First-principles data

1. Al₂SiTe (space group No. 122), (110) facet, 10.5 Å film: DFT-LDA (remark: doubtful: it includes the strain energy of another functional's geometry) surface energy 0.8 J/m2
2. Cu₅Ge (space group No. 65), (100) facet, 5.5 Å film: HSE06 hybrid DFT (remark: doubtful: it includes the strain energy of another functional's geometry) surface energy 1.3 J/m2
3. GaZnCa₆ (space group No. 139), (100) facet, 10.5 Å film: r2SCAN meta-GGA surface energy 0.6 J/m2
4. TiSc₂B₆ (space group No. 191), (10-10) facet, 13.9 Å film: HSE06 hybrid DFT (remark: doubtful: it includes the strain energy of another functional's geometry) surface energy 3.2 J/m2
5. Al₁₂Ru (space group No. 204), (001) facet, 3.7 Å film: PET-OMat-S (machine-learned potential) surface energy 1.1 J/m2
6. Ir₂Lu₅ (space group No. 15), (001) facet, 7.0 Å film: HISS (remark: doubtful: it includes the strain energy of another functional's geometry) surface energy 1.3 J/m2
7. Au₂NiLa₂ (space group No. 12), (010) facet, 8.0 Å film: r2SCAN meta-GGA surface energy 1.1 J/m2
8. SnZr₂ (space group No. 62), (001) facet, 4.6 Å film: DFT-LDA (remark: doubtful: it includes the strain energy of another functional's geometry) surface energy 1.9 J/m2
9. Sn₂Au (space group No. 15), (001) facet, 10.7 Å film: HISS (remark: doubtful: it includes the strain energy of another functional's geometry) surface energy 0.5 J/m2
10. CuCoTi₂ (space group No. 225), (110) facet, 4.2 Å film: PET-OMat-S (machine-learned potential) surface energy 1.4 J/m2
11. FeYF₆ (space group No. 12), (100) facet, 10.5 Å film: DFT-LDA (remark: doubtful: it includes the strain energy of another functional's geometry) surface energy 1.1 J/m2
12. WRu5 (space group P-62m), (10-10) surface, 16.3 Å film: DFT (PBEsol) surface energy 3.6 J/m2